Computed values

Formula  Space group  Case  Method  Remark  Result
cubic cobalt monosilicide  P213, cubic  substrate-free layer, 1.24 nm thick, parallel to the (110) plane, 24 atomic layers, both faces Si-terminated and cut 0.58 Å above the next Co/Si layer, 300 K, current along [1-10]  RPBE on rescaled r2SCAN geometries  not checked against measurements; functionals differ widely on its moments  ballistic conductance per width (Fermi level shifted by -0.2 eV) 4.27 G₀/nm; ballistic conductance per width (Fermi level shifted by -0.1 eV) 4.08 G₀/nm; ballistic conductance per width (Fermi level shifted by +0.1 eV) 3.28 G₀/nm; ballistic conductance per width (Fermi level shifted by +0.2 eV) 3.76 G₀/nm
fcc Rh Σ9 (221)[1-10] symmetrical tilt grain boundary with Cl impurity  -  substituting on the most compressed Rh site, one solute atom per 0.87 nm²  r2SCAN  this method missed its lab check  segregation energy from a substitutional site in bulk Rh (negative if bound) -0.14 eV
CrGa4  Im-3m  r2SCAN structure  LAK  -  ballistic conductance per area (across the (001) plane) 0.0635 ×10¹⁵ S/m²; ballistic conductance per area (across the (110) plane) 0.0636 ×10¹⁵ S/m²; ballistic conductance per area (across the (111) plane) 0.0654 ×10¹⁵ S/m²
wurtzite GaN alloyed with Gd at 4.17% of the cation sites  -  stress-free, one quasi-random Ga46Gd2N48 cell  r2SCAN+rVV10  not checked against measurements  electromechanical coupling kt² 2.1 %
Pt(MeCp)Me3 adsorbed on bare W(110)  -  coverage 0.88 per nm², intact  rev-vdW-DF2  the same calculation in r2SCAN+rVV10 missed its lab check; partly dissociated, with a bond stretched by over 18%; at best metastable, as a reacted form is lower in r2SCAN+rVV10  adsorption energy (negative if bound) -2.30 eV
adsorbed NO on Si-terminated NiSi2(111)  -  -  optB88-vdW//rev-vdW-DF2  the same calculation in rev-vdW-DF2 missed its lab check on binding energies; the surface itself rearranges  harmonic free energy of adsorption at 10 Pa (200 °C) -0.49 eV; harmonic free energy of adsorption at 10 Pa (300 °C) -0.22 eV; harmonic free energy of adsorption at 10 Pa (400 °C) 0.04 eV
amorphous mixed oxide of indium, gallium and zinc in the atomic proportions 4:1:1  -  O atom (bonded to 4 In at 2.12 to 2.30 Å), defect-free, quenched sample 1  HSE06 on r2SCAN geometries  such values missed their lab check; a learned potential made the glass  quadrupole coupling C_Q of ¹⁷O 1.55 MHz
step-and-terrace 4H-SiC(0001) surface, H-covered, with a step height of one bilayer  -  reaction H(g) + H* → H2(g) (abstraction by a radical) at a surface C atom at a step's edge, 2.62 nm² cell  r2SCAN+rVV10  -  H-H distance at the transition state (a bond that the reaction forms) 0.94 Å; C-H distance at the transition state (a bond that the reaction breaks) 1.35 Å; lower bound on the transition state's imaginary frequency 1145 cm-1
monoclinic HfO2(-111) hydroxylated to 2.3 bridged and 2.3 terminal OH groups/nm²  -  N atom (bonded to 2 C and Zr; one of 2 alike) of intact adsorbed Zr(NMe2)4, coverage 0.76 per nm²  r2SCAN on r2SCAN+rVV10 geometries  at best metastable, as a reacted form is lower  Bader charge of N (ground state) -1.29 e; Bader charge of N (with the core hole, counting its charge) -1.21 e; adsorbate's gain of Bader electrons with the core hole (which overstates the charge transfer) 0.20; range of the initial-state N 1s shifts over the like atoms (highest less lowest) 0.13 eV
p(2×2) asymmetric-dimer reconstruction of clean Si(100)  -  N atom (bonded to N and C, and to Si of the surface) of intact adsorbed benzotriazole, coverage 0.85 per nm²  r2SCAN ΔSCF on r2SCAN+rVV10 geometries  not checked against measurements  initial-state part of the N 1s shift (relative to N bonded to N and C in gaseous benzotriazole) 3.25 eV
one Sr atom on suspended single-layer 1H-MoS2 with a pair of neighbouring V_S in the upper face  -  where it lands from above  r2SCAN+rVV10  this method missed its lab check  height above the sheet's mid-plane 2.77 Å
bare (001)-oriented monoclinic WO3 surface  -  ordered monolayer of the alcohol C18H38O (R-OH → RO* + H*, R = octadecyl, H* on a surface anion)  BEEF-vdW on rev-vdW-DF2 geometries  this kind of calculation missed its lab check; at one density or more, protons moved, so the layer isn't quite the equation's product  packing density with the lowest energy per molecule (out of 1.84 and 3.69) 3.69 molecules/nm²
amorphous SiO2 with 4.1 Si-CH3 groups/nm²  -  intact adsorbed AlMe2(OiPr), coverage 0.69 per nm²  r2SCAN on r2SCAN+rVV10 geometries  one small patch, and a learned potential made the glass  shift of the vacuum level by the adsorbate (relative to the adsorbate-free surface) -0.12 eV
TiAl  P4/mmm  S trapped at a vacancy of Al, S next to 8 Ti and 4 Al  r2SCAN  run without spin, though r2SCAN would give the crystal moments  Bader charge of S -1.52 e; Bader volume of S 21.5 Å³
calcium- and silicon-codoped wurtzite Al0.67Sc0.33N, with 2.08% and 2.08% of cation sites occupied, respectively  -  stress-free, one quasi-random Al30Sc16SiCaN48 cell  r2SCAN+rVV10  -  longitudinal sound speed along c at open circuit 8.80 km/s
anatase (titanium(IV) oxide)  -  Al incorporated on the Ti sublattice complexed with an O monovacancy, charge +2, spin 1/2, about C1 symmetry, nucleus: Ti with 6 O at 1.82 to 2.11 Å, 2.11 Å from the atom with the most spin  DD-PBE0 on HSE06 geometries  the defect's images may have set the spin's place  isotropic ⁴⁷Ti hyperfine coupling a 2.50 MHz; axial ⁴⁷Ti hyperfine coupling b (A∥ = a + 2b) -0.16 MHz; quadrupole coupling eQVzz/h of ⁴⁷Ti 19.4 MHz; net spin on the atom (in its Voronoi cell) -0.020 electrons
amorphous In-Zn oxide (In:Zn = 1:3)  -  O atom (neighbours Zn at 1.98 Å (which has 4 O), In at 2.10 Å (5 O), In at 2.13 Å (5 O), In at 2.40 Å (6 O)), defect-free, quenched sample 1, 1 eV broadening, energy scale calibrated to ZnO's measured peak  r2SCAN with half a core hole  not checked against measurements; a learned potential made the glass  peak cross-section of the O K-edge absorption (1st of 2 peaks) 0.70 Mb; peak cross-section of the O K-edge absorption (2nd of 2 peaks) 1.48 Mb
hydroxylated monoclinic ZrO2 (-111) surface with a bridging OH density of 4.5 nm⁻²  -  reaction [C4H9S]* + MoCl5 → Cl* + [C4H9S]MoCl4 at a full inhibitor layer of butanethiol (bound by BuSH + OH* → C4H9S* + H2O; 3.0 per nm²), less one molecule per cell,, 1.33 nm² cell  rev-vdW-DF2//r2SCAN+rVV10  not checked against measurements  reaction energy (from the separated reactants to the separated products) -0.33 eV
polar Pca2₁ Hf0.5Zr0.5O2 with cation-site fractions of 6.25% Al and 6.25% Ta  -  stress-free, one quasi-random Hf14Zr14Al2Ta2O64 cell, uniform polarization reversal through the tetragonal structure  LDA  not checked against measurements; the tetragonal structure is distorted  switching barrier 45.5 meV per formula unit; energy of the reversed state relative to the start, with the dopants left in place 3.6 meV per formula unit; spontaneous polarization (half the charge switched along c) 52.6 μC/cm²
P substituting for Se in free-standing monolayer InSe  -  -  r2SCAN+rVV10  such values missed their lab check  transition level above valence band (+1/0) 0.34 eV; transition level below conduction band (+1/0) 1.73 eV; transition level relative to the vacuum level (+1/0) -5.93 eV; transition level above valence band (0/-1) 0.97 eV; transition level below conduction band (0/-1) 1.10 eV; transition level relative to the vacuum level (0/-1) -5.30 eV
removal of one neutral chlorine atom from NbCl5(NH3)⁺ in vacuum to leave NbCl4(NH3)⁺  -  -  ωB97M-V//ωB97X-D3(BJ)  not checked against measurements  dissociation energy at 0 K 0.61 eV
bixbyite In2O3  Ia-3  Fe on In's site, charge 0, spin 5/2, on the In site with 6 O at a mean 2.19 Å, about C2 symmetry, nucleus: In with 6 O at 2.13 to 2.24 Å, 3.83 Å from the atom with the most spin, mean of 2 alike  PBEsol on HSE06 geometries  the isotropic part lacks core polarization  isotropic ¹¹⁵In hyperfine coupling a 10.9 MHz; axial ¹¹⁵In hyperfine coupling b (A∥ = a + 2b) 0.89 MHz
amorphous mixed oxide of indium, gallium and zinc in the atomic proportions 3:1:2  -  O atom (bonded to 3 In and 1 Zn; 3.43 Å from the defect) at an O vacancy (charge 0; the missing O was bonded to 3 In and 1 Zn; nearest metals Zn at 1.5 Å, In at 2.0 Å, In at 2.4 Å, In at 2.7 Å and In at 3.4 Å)  HSE06 on r2SCAN geometries  such values missed their lab check; a learned potential made the glass; includes a lasting rearrangement of the glass  quadrupole coupling C_Q of ¹⁷O -1.52 MHz
glassy InGaZnO4  -  O atom (bonded to 2 In and 2 Zn; 3.44 Å from the defect) at interstitial H (charge +1; as a hydroxyl; nearest metals Ga at 2.5 Å, Zn at 2.6 Å, Zn at 2.7 Å, In at 2.7 Å and Zn at 3.1 Å)  LAK on r2SCAN geometries  such values missed their lab check; a learned potential made the glass  quadrupole coupling C_Q of ¹⁷O -1.44 MHz
gallium mononitride  -  Ir incorporated on the Ga sublattice, net spin 2 μB at charge 0 and 3 μB at charge -1  DD-r2SCAN  -  mass-weighted displacement ΔQ between the charge states (0/-1) 2.64 amu^½ Å; largest displacement of an atom between the charge states (0/-1) 0.22 Å
holmium-doped Hf0.5Zr0.5O2 in the polar Pca2_1 phase, Ho on 6.25% of cation sites with compensating V_O on 1.56% of O sites  -  stress-free, one quasi-random Hf15Zr15Ho2O63 cell  PBEsol  not checked against measurements  lattice constant a 5.254 Å; lattice constant b 5.050 Å; lattice constant c 5.084 Å
MoOI4* → MoOI3* + I* on Mo(321)  -  -  harmonic transition-state theory on optB88-vdW//rev-vdW-DF2  the same calculation in rev-vdW-DF2 missed its lab check on barriers  log10 of the forward rate constant in s⁻¹ (200 °C) 8.2; log10 of the forward rate constant in s⁻¹ (300 °C) 8.9; log10 of the forward rate constant in s⁻¹ (400 °C) 9.4; log10 of the reaction probability per collision from the gas (300 °C) 0.0
reaction Ir(CH2CHCH2)3(g) + AlI3(g) + 3/2 H2(g) → IrAl(s) + 3 CH3CHCH2(g) + 3/2 I2(g)  -  -  r2SCAN+rVV10//rev-vdW-DF2  this method missed its lab check, putting depositions too far uphill  electronic reaction energy -1.38 eV; reaction free energy with each gas at 1 bar (200 °C) -2.24 eV; reaction free energy with each gas at 1 bar (300 °C) -2.46 eV; reaction free energy with each gas at 1 bar (400 °C) -2.67 eV
gallium-doped Hf0.5Zr0.5O2 in the polar Pca2_1 phase, Ga on 6.25% of cation sites with compensating V_O on 1.56% of O sites  -  (001) film at -3% biaxial strain, one quasi-random Hf15Zr15Ga2O63 cell, uniform polarization reversal with the polar and spacer layers swapping roles  r2SCAN  not checked against measurements  switching barrier 55.2 meV per formula unit; energy of the reversed state relative to the start, with the dopants left in place 31.3 meV per formula unit; spontaneous polarization (half the charge switched along c) 53.3 μC/cm²
Si2ON2  Cmc21  B on N's site, with the pure elements as reservoirs  HSE06  not checked against measurements  formation energy with Fermi level in mid gap 5.30 eV; most stable charge with Fermi level in mid gap -1 e; formation energy with Fermi level at valence band top (charge +4) 3.03 eV; formation energy with Fermi level at valence band top (charge +2) 4.03 eV; formation energy with Fermi level at valence band top (charge 0) 5.43 eV; formation energy with Fermi level at valence band top (charge -1) 8.60 eV
calcium and zirconium co-doped GaN, rocksalt phase, at 12.5% and 12.5% of the cation sites, respectively  -  stress-free, one quasi-random Ga36Ca6Zr6N48 cell  r2SCAN+rVV10  not checked against measurements  lattice constant a 4.457 Å
Zn(C2H5)(hfac) adsorbed on the Cu(111) surface  -  hfac: hexafluoroacetylacetonate  detailed balance with unit sticking on rev-vdW-DF2  this method missed its lab check on binding energies  log10 of the desorption rate constant in s⁻¹ (200 °C) 6.4; log10 of the desorption rate constant in s⁻¹ (300 °C) 8.4; log10 of the desorption rate constant in s⁻¹ (400 °C) 9.7